Computed values

When the (010) surface plane of In₃Ga₂P₃As₂ (space group Imm2) (4.0 Å thick film) is calculated with r2SCAN, the electron affinity is 3.64 eV.
When Ca10ZnCdO12 (space group C2/m) is calculated with MACE-MPA-0 (machine-learned potential), the shear modulus (Hill average) is 60.15 GPa, the Young's modulus (Hill average) is 151.9 GPa, the highest zone-centre vibration of the computed cell is 499.9 cm⁻¹, the energy of mixing from Ca5ZnO6 and Ca5CdO6 in the P2/m structure is 1.789 meV/atom, the Poisson's ratio (Hill average) is 0.263 and the longitudinal speed of sound in a polycrystal is 6.936 km/s.
When the (110) surface plane of Ti₄CN₃ (space group P4/mmm) (4.3 Å thick film) is calculated with PBE, the density of states within about 0.2 eV of the Fermi level is 0.495 states/eV per atom.
When the (11-20) surface plane of InAlAsSb (space group P3m1) (6.5 Å thick film) is calculated with LDA (remark: doubtful: it includes the strain energy of another functional's geometry), the surface energy is 0.66 J/m².
When the (110) surface plane of chalcopyrite CuAlTe₂ (6.4 Å thick film) is calculated with HSE06, the electron affinity is 4.91 eV.
We ran PBEsol on the (11-20) surface plane of LaYO₃ (space group P3m1) (3.8 Å thick film) and found that its ionization potential is 4.43 eV.
When the (010) surface plane of ordered Ga₀.₆Al₀.₄P (space group Cm) (5.7 Å thick film) is calculated with PBE+D4 (remark: doubtful: it includes the strain energy of another functional's geometry), the surface energy is 1.19 J/m².
We ran r2SCAN+D3(BJ)-ATM on the (11-20) surface of ScInN2 (space group P3m1) (3.6 Å film) and found that its surface energy is 1.61 J/m².
We ran MACE-MPA-0 (machine-learned potential) on the (311) surface plane of fluorite-type CoSi₂ (9.6 Å thick film) and found that its surface energy is 1.93 J/m².
When In substituting for Zn in ZnO (space group F-43m) (1 in 16) is calculated with PBE+D3(BJ) (remark: doubtful: it includes the strain energy of another functional's geometry), the substitution energy is 0.79 eV.
We ran PBE on the (11-20) surface plane of Pb₂PF (space group R-3m) (8.3 Å thick film) and found that its ionization potential is 4.03 eV.
We ran SCAN on RuIr₃O₈ (space group Cmmm) and found that its density of states within about 0.4 eV of the Fermi level is 0.470 states/eV per atom.